{"compound": "Ir(acac)(CO)2 on Ir(111)", "system": "acac: acetylacetonate", "method": "rev-vdW-DF2", "remark": "this method missed its lab check on binding energies", "harmonic free energy of adsorption at 10 Pa (200 °C) [eV]": -1.55, "harmonic free energy of adsorption at 10 Pa (300 °C) [eV]": -1.25, "harmonic free energy of adsorption at 10 Pa (400 °C) [eV]": -0.96}
{"compound": "surface reaction CH2C(O)CHC(C)O* + O* ⟶ CHC(O)CHC(C)O* + OH* on the Mo(111) slab", "method": "optB88-vdW//rev-vdW-DF2", "remark": "the same calculation in rev-vdW-DF2 missed its lab check", "activation barrier from the separately adsorbed reactants [eV]": 1.47}
{"compound": "non-crystalline In–Ga–Zn oxide with [In]:[Ga]:[Zn] = 2:1:3", "system": "In atom (neighbours O at 2.10, 2.11, 2.12, 2.16 and 2.22 Å; nearest metal Ga at 3.08 Å; 2.45 Å from the defect) at an O vacancy (charge +1; the missing O was bonded to 2 In, 1 Ga and 1 Zn; nearest metals Ga at 1.8 Å, In at 2.3 Å, In at 2.4 Å, Zn at 2.5 Å and Ga at 3.2 Å)", "method": "HSE06 on r²SCAN geometries", "remark": "not checked against measurements; a learned potential made the glass; it may ionize in a larger cell; this method's Ga and In couplings were 30 to 70% too small in two measured radicals; the isotropic part lacks core polarization; this form is never the stable one in HSE06", "isotropic ¹¹⁵In hyperfine coupling [MHz]": 311, "principal ¹¹⁵In hyperfine value (smallest in size) [MHz]": 298, "principal ¹¹⁵In hyperfine value (middle in size) [MHz]": 299, "principal ¹¹⁵In hyperfine value (largest in size) [MHz]": 334}
{"compound": "W-substitutional Mg in freestanding ML 2H-WS2", "method": "HSE06 hybrid DFT", "remark": "the spin is unsure; such sites, shapes and spins missed their lab check", "net spin moment (charge 0) [μB]": 2}